Crystal, Space group, Case, Method, Remark, Result, lab value
Rh3P3I5F, No. 157, -, r2SCAN+D3(BJ), doubtful: the gap is so narrow that the bands may be inverted, effective mass of electrons 0.47 mₑ, -
BaRh3B2, P6/mmm, -, PBEsol, -, formation energy -0.5 eV per atom, -
Hf2MoTl, No. 65, -, r2SCAN, -, DOS near EF (about ±0.4 eV) 0.514 states/eV per atom; highest phonon frequency at q = 0 for the cell used in the calculation 211.1 1/cm, -
SrCa2S3, No. 164, -, r2SCAN, without LO-TO splitting, highest Γ-point phonon frequency 312 1/cm, -
Fe6AlGaSi4, I4/mmm, -1.5% uniaxial strain along [001], PBEsol, without LO-TO splitting, highest Γ-point phonon frequency 449 1/cm, -
Cu2In2STeSe2, No. 5, -, r2SCAN, -, theoretical Eg 0.2 eV, -
Ta3NbRh4In2, No. 38, -, PET-OMat-S (machine-learned potential), -, modulus of rigidity (Hill average) 40.19 GPa; Young's modulus (Voigt–Reuss–Hill average) 110.6 GPa; highest phonon frequency at q = 0 for the cell used in the calculation 220.7 1/cm; enthalpy of mixing ΔH_mix from the I4/mmm end members Ta2Rh2In and Nb2Rh2In -1.444 meV per atom; VRH Poisson's ratio 0.376; longitudinal wave speed cL in a polycrystal 4.048 km s⁻¹, -
SrMg6Al2, No. 123, -, AM05, -, DOS near EF (about ±0.2 eV) 0.391 states/eV per atom, -
Al5P4Sb, No. 82, -, PBEsol, -, C33 116.7 GPa; C44 53.95 GPa; highest phonon frequency at q = 0 for the cell used in the calculation 425.1 1/cm; VRH Poisson's ratio 0.275; Vickers hardness HV from an empirical formula 6.279 GPa; longitudinal wave speed cL in a polycrystal 6.818 km s⁻¹, -
Sr2AlFeO6, No. 225, -, HSE06, not the ground state, theoretical Eg 0.6 eV, -
Ti4TaNbMo6, No. 8, -, rVV10, doubtful: it includes the strain energy of another functional's geometry, formation energy -0.1 eV per atom, -
Ti6Mo3WAl2, I4mm, -, r2SCAN, -, theoretical Eg 0.0 eV, -
PbHg3Te4, P-43m, -, SG4, -, bulk modulus 36 GPa, -
strontium sulfate, No. 141, -, PET-OMAD-S (machine-learned potential), -, modulus of rigidity (Hill average) 20.68 GPa; Young's modulus (Voigt–Reuss–Hill average) 56.16 GPa; C11 121.1 GPa; C12 10.44 GPa; C13 41.77 GPa; C33 192.7 GPa, "SrSO4 (celestite, Pnma): shear modulus = 21.4 GPa (isotropic polycrystal average)"
MgRh2Zn, No. 225, in the unit cell of MgRh2Si, LDA, -, DOS near EF (about ±0.2 eV) 0.732 states/eV per atom; average Fermi velocity 5.006 10⁵ m/s, -
VIr, No. 141, in the unit cell of TaIr, r2SCAN, -, theoretical Eg 0.0 eV, -